Q: What does DFT (PBEsol) give for In5As3SO2 (Pmm2)?
A: The highest zone-centre vibration of the computed cell is 498.5 cm⁻¹.

Q: What does DFT (PBEsol) give for La2NiO2 (I4/mmm)?
A: The highest zone-centre vibration of the computed cell is 534.7 cm⁻¹.

Q: What does MACE-MPA-0 (machine-learned potential) give for BaSrMnWO6 (F-43m)?
A: The highest zone-centre vibration of the computed cell is 792.6 cm⁻¹.

Task: estimate the HSE06 hybrid DFT result for Mo1 O3 (Pbcm, #57).
Answer: highest zone-centre vibration of the computed cell 1055 cm⁻¹

Task: estimate the r2SCAN meta-GGA result for ordered Ba0.5Sr0.5Nb2O6 (P2/m, #10).
Answer: highest zone-centre vibration of the computed cell 844.9 cm⁻¹

Task: estimate the DFT (PBEsol) result for ordered Na0.5Li1.5ZrSe3 (C2, #5).
Answer: highest zone-centre vibration of the computed cell 284.8 cm⁻¹, energy of mixing from Na2ZrSe3 and Li2ZrSe3 in the C2/m structure 9.326 meV/atom and hole mass (harmonic mean over directions) 0.391 m_e

Q: What does MACE-MPA-0 (machine-learned potential) give for VTaO4 (I41md)?
A: The highest zone-centre vibration of the computed cell is 815.7 cm⁻¹.

Q: What does DFT (PBEsol) give for Cs2Ca2SbAs (P4mm)?
A: The highest zone-centre vibration of the computed cell is 231.5 cm⁻¹.

Task: estimate the r2SCAN meta-GGA result for Au4 Ni1 (I4/m, #87).
Answer: highest zone-centre vibration of the computed cell 163.2 cm⁻¹

Q: What does DFT (PBEsol) give for Mg4 O7 Te1 (R3, #146)?
A: The highest zone-centre vibration of the computed cell is 796.4 cm⁻¹.

Task: estimate the SevenNet-0 (machine-learned potential) result for Ba3Ca3Bi2SbH3 (R32).
Answer: highest zone-centre vibration of the computed cell 776.4 cm⁻¹ and energy of mixing from BaCaBiH and BaCaSbH in the P-6m2 structure 0.985 meV/atom

Q: What does r2SCAN meta-GGA give for K2 Rb1 Sc3 Te6 (Cm, #8)?
A: The highest zone-centre vibration of the computed cell is 241.8 cm⁻¹ and the energy of mixing from RbScTe2 and KScTe2 in the R3m structure is 2.363 meV/atom.